- amorphous SiO2 surface with an OH density of 4.1 nm⁻², reaction O-H* + Ru(PhEt)(Et-chd) → O-Ru(PhEt)(Et-chd·H)* (Ru(PhEt)(Et-chd) = (1-ethyl-1,4-cyclohexadiene)(ethylbenzene)ruthenium) at a full inhibitor layer of butylphosphonic acid (bound by BuPO3H2 + OH* → PC4H10O3* + H2O; 3.4 per nm²), less one molecule per cell,, 1.45 nm² of surface per supercell: optB88-vdW//r2SCAN+rVV10 (remark: not checked against measurements; a spectator ligand has slipped on or left its metal; an unconfirmed saddle; one patch of a glass that a learned potential made; the slab has a lower form) transition-state energy (relative to the separated reactants) 0.20 eV, activation barrier (from the adsorbed state) 1.64 eV, shift of the transition-state energy by the inhibitor (inhibited less uninhibited surface, each at its best site) 1.37 eV
- amorphous In-Ga-Zn-O (In:Ga:Zn = 1:2:1), O atom (of a hydroxyl; neighbours Ga at 1.87 Å (which has 4 O), In at 2.21 Å (6 O), Zn at 2.30 Å (5 O); H at 0.977 Å; 0.98 Å from the defect) at interstitial H (charge +1; as a hydroxyl; nearest metals Ga at 2.4 Å, Zn at 2.7 Å, In at 2.7 Å, Ga at 2.8 Å and In at 3.0 Å): LAK with a full core hole on r2SCAN geometries (remark: such values missed their lab check; a learned potential made the glass) shift of the onset of the O K-edge absorption (relative to the same atom without the defect) 2.29 eV, shift of the centroid of the O K-edge absorption (relative to the same atom without the defect) 0.87 eV